Computed values

When the reaction MoCp(NH)* → Mo(NH)* + (Cp)* on Mo/N-terminated β-Mo2N(001) is calculated with harmonic transition-state theory on r2SCAN+rVV10//rev-vdW-DF2 (remark: the same calculation in rev-vdW-DF2 missed its lab check on barriers; the program warned about an electronic state; the saddle has no imaginary mode on a rigid slab; close to its periodic image, so may depend on the cell's size; a much lower path may exist; DFT didn't follow the whole path), the log10 of the backward rate constant in s⁻¹ (300 °C, per site at unit coverages) is 8.3.
We ran harmonic transition-state theory on rev-vdW-DF2 on the reaction SiBr* → Br* + Si* on Mo(111) (remark: this method missed its lab check on barriers; no saddle, as the path falls straight to the products; a reactant or product has no intact minimum) and found that its log10 of the backward rate constant in s⁻¹ (300 °C, per site at unit coverages) is 1.8.